First-principles data

Crystal	Symmetry	System	Method	Remark	Surface formation energy [J/m²]	experiment
Tl₃AsSe₂S (010) surface	Cm, No. 8	14.4 Å thick film	WC	doubtful: it includes the strain energy of another functional's geometry	0.30	-
layered perovskite KLaTiO₄ (100) surface	-	7.6 Å thick film	SevenNet-0 (machine-learned potential)	-	0.70	-
rutile TiO₂ (001) surface	P4₂/mnm, No. 136	8.9 Å thick film	PET-MAD-S 1.6 (machine-learned potential)	-	1.40	TiO2 (rutile, P42/mnm): mean surface energy 2.2 J/m² (calorimetry)
ilmenite-type ZnTiO3	R-3	(0001) surface, 9.4 Å film	PBE	-	0.48	-